Computed values

With optB88-vdW, we obtain for PdWP₂ (P6₃/mmc) a N(E) within ~0.4 eV of E_F of 0.302 states/eV per atom.
Calculations on an In-for-Al substitution in UNi₄Al (F-43m) (1 in 4) with DFT-LDA yield a N(E) within ~0.4 eV of E_F of 1.627 states/eV per atom.
With DFT (PBEsol), we obtain for a Nb-for-Ta substitution in AlB2-type tantalum diboride (1 in 8) a N(E) within ~0.4 eV of E_F of 0.310 states/eV per atom.
Calculations on SrRuZnP (P4/nmm) with HSEsol yield a N(E) within ~0.4 eV of E_F of 0.331 states/eV per atom.
Calculations on Ba9SrCa2 (P4/mmm) with WC yield a N(E) within ~0.4 eV of E_F of 1.096 states/eV per atom.
Calculations on a neutral Li interstitial in NaLa2IrO6 (P21/c) (40-atom cell) with DFT (PBEsol) yield a N(E) within ~0.4 eV of E_F of 0.448 states/eV per atom, a spin polarisation of the electronic states near the Fermi level of -56.67 %, a total spin moment per cell of 6.996 μ_B and a maximum atom-resolved spin moment of 0.872 μ_B.
Calculations on a neutral Ag interstitial in CaAu₄Ag₂ (I4/mmm) (28-atom cell) with HSE06 hybrid DFT yield a N(E) within ~0.4 eV of E_F of 0.251 states/eV per atom.
Calculations on a neutral Ag antisite on the In site (9-fold site) in Ag₉In₄ (P-43m) (52-atom cell) with r2SCAN+D4 yield a N(E) within ~0.4 eV of E_F of 0.200 states/eV per atom.
With r2SCAN+SOC, we obtain for MgIrP (P2₁/c) a N(E) within ~0.4 eV of E_F of 0.196 states/eV per atom.
Calculations on a Rh-for-Sn substitution in A15 V₃Sn (12.5% Rh) with SCAN+rVV10 yield a N(E) within ~0.4 eV of E_F of 1.153 states/eV per atom.
With WC, we obtain for a Br-for-O substitution in cadmium monoxide (Fm-3m) (1 in 16) a N(E) within ~0.4 eV of E_F of 0.039 states/eV per atom.
With r2SCAN-L, we obtain for a P-for-S substitution (site 6 of 6) in NbSnS₃Se (P3m1) (1 in 18) a N(E) within ~0.4 eV of E_F of 0.344 states/eV per atom.
With DFT (PBEsol), we obtain for a Co-for-Ru substitution (13-fold site) in MoRu₃Si₂ (P4/mmm) (1 in 12) a N(E) within ~0.4 eV of E_F of 0.446 states/eV per atom.
With HSE06 hybrid DFT, we obtain for Mg2IrAl3 (P63/mmc) a N(E) within ~0.4 eV of E_F of 0.329 states/eV per atom.
With DFT (PBEsol), we obtain for an O-for-N substitution (site 3 of 4) in Ti₂W₅C₃N₄ (P3m1) (8.33% O) a N(E) within ~0.4 eV of E_F of 0.373 states/eV per atom.
Calculations on a Li-for-Cu substitution (next to 2 Al, 6 Cu and 4 Pt) in Pt₄Cu₅Al (P-1) (1 in 15) with r2SCAN meta-GGA yield a N(E) within ~0.4 eV of E_F of 0.351 states/eV per atom.